Calculated properties

When C on O's site in monoclinic ZrO2 [P21/c] (charge -1, spin 1/2, on the O site with 4 Zr at a mean 2.21 Å, about C1 symmetry, nucleus: Zr with 6 O at 2.07 to 2.32 Å and 1 C at 2.19 Å, 2.19 Å from the atom with the most spin) is calculated with DD-PBE0 on HSE06 geometries (remark: this charge is never the stable one; the isotropic part lacks core polarization), the axial hyperfine parameter b of ⁹¹Zr (defined by A∥ = a + 2b) is -7.33 MHz.

We ran DD-PBE0 on HSE06 geometries on Cu substituting for Hf (Cu_{Hf}) in hafnium zirconium oxide (HfZrO4) [Pc, #7] (polar orthorhombic phase, Hf and Zr in alternate (001) planes, charge -2, spin 1/2, about C1 symmetry, nucleus: Zr with 7 O at 2.02 to 2.37 Å, 3.62 Å from the atom with the most spin) (remark: hardly checked against measurements for such a metal; the isotropic part lacks core polarization) and found that its axial hyperfine parameter b of ⁹¹Zr (defined by A∥ = a + 2b) is -0.35 MHz.

When a vacancy on the Si sublattice (V_{Si}) in ZrSiO4 [I41/amd, #141] (charge -3, spin 1/2, about Cs symmetry, nucleus: Zr with 8 O at 1.98 to 2.41 Å, 2.15 Å from the atom with the most spin) is calculated with hybrid DFT (HSE06) (remark: this charge is never the stable one; the isotropic part lacks core polarization), the axial hyperfine parameter b of ⁹¹Zr (defined by A∥ = a + 2b) is -1.94 MHz.